DFT results

Crystal, Space group, Case, Theory, Result
CdO6Sn5, Pm, "sheet, 1 layer", PBE+D3(BJ), average nearest-neighbor distance ⟨d_NN⟩ 2.189 Å; thickness between the outermost atoms 2.389 Å; lattice parameter a 4.199 Å; b-axis lattice constant 10.80 Å
chalcopyrite copper indium telluride(110) slab, -, 8.7 Å film, PBEsol, ionisation energy 4.49 eV
TiNbAl6, Cmmm, "neutral Ti vacancy, 32-atom cell, from the pure elements", PET-OMAD-S (machine-learned potential), energy of formation 2.37 eV
Lu2Pd2Pb, P4/mbm, "(100) surface, 11.5 Å film", r2SCAN, E_surf 1.23 J/m2
boron subphosphide, R-3m, "neutral P-site vacancy, 28-atom cell", PBE, total spin magnetic moment of the cell 0.996 μ_B; largest single-site spin moment (m_max) 0.291 μ_B
tungsten mononitride, P63/mmc, "Mn incorporated on the W sublattice (site 1 of 2), 1 in 16", PBEsol, lattice parameter a 2.827 Å; c 11.49 Å; average distance from the dopant site to its 6 nearest neighbors 2.165 Å; volume change per atom -0.730 %
NbTe4W, P-6m2, -, rev-vdW-DF2, lattice parameter a 3.600 Å; c 13.90 Å
β-germanium nitride(0001) slab, -, 4.7 Å film, PBEsol+D3(BJ), electron affinity 5.62 eV